(11$\bar{2}$0) Zn$_{3}$Al surface (R$\bar{3}$m), 8.4 Å film
functional: SevenNet-0 (machine-learned potential)
surface energy: 0.72 J/m²

(0001) rhombohedral europium oxyfluoride surface, 6.4 Å film
functional: BEEF-vdW
remark: doubtful: it includes the strain energy of another functional's geometry
surface energy: 0.81 J/m²

(001) YPdGa surface (Pnma), 15.0 Å film
functional: SOGGA
remark: doubtful: it includes the strain energy of another functional's geometry
surface energy: 1.71 J/m²

(010) Ga$_{3}$NP$_{2}$ surface (Imm2), 10.9 Å film
functional: mBEEF
remark: doubtful: it includes the strain energy of another functional's geometry
surface energy: 0.78 J/m²

(110) V$_{4}$GaGe surface (P4/mmm), 8.9 Å film
functional: PET-OMat-S (machine-learned potential)
surface energy: 1.88 J/m²

(001) Ti$_{2}$As surface (Pnma), 4.1 Å film
functional: PBEsol
surface energy: 2.03 J/m²

(10$\bar{1}$0) Mn$_{5}$Co surface (P$\bar{6}$2m), 14.7 Å film
functional: PET-OMat-S (machine-learned potential)
surface energy: 2.70 J/m²

(10$\bar{1}$0) IrPt$_{2}$ surface (P$\bar{3}$m1), 21.5 Å film
functional: HSE06
remark: doubtful: it includes the strain energy of another functional's geometry
surface energy: 2.06 J/m²

(010) Rb$_{2}$Au$_{2}$SeTe surface (Amm2), 10.5 Å film
functional: HSE06
remark: doubtful: the cells may differ in a second way, such as a distortion that only some of them made, so their differences needn't come from the stated change
surface energy: 0.13 J/m²

(10$\bar{1}$0) IrNi$_{2}$Sb$_{6}$ surface (P$\bar{3}$1m), 11.5 Å film
functional: r²SCAN+rVV10
remark: doubtful: it includes the strain energy of another functional's geometry
surface energy: 1.16 J/m²

(11$\bar{2}$0) CuZnAs surface (P6$_{3}$mc), 4.1 Å film
functional: PBEsol
surface energy: 0.52 J/m²

(110) FePdAl$_{2}$ surface (P4/mmm), 8.3 Å film
functional: AM05
remark: doubtful: it includes the strain energy of another functional's geometry
surface energy: 2.22 J/m²